Simulation summary

bilayer of α-In2Se3-type In2S3 (fourfold side up) on α-In2Se3-type In2S3 (fourfold side down) sliding from AbBcA BcAaB to AbBcA CaBbC stacking, stacking notation starts at the bottom, capitals mark anions | optB86b-vdW (remark: not checked against measurements; sensitive to the choice of valence shells; a change to the β form may be easier than sliding) | sliding barrier (out of AbBcA BcAaB stacking) 26.33 meV per unit cell | sliding barrier per area (out of AbBcA BcAaB stacking) 2.017 meV/Å² | sliding barrier (out of AbBcA CaBbC stacking) 18.36 meV per unit cell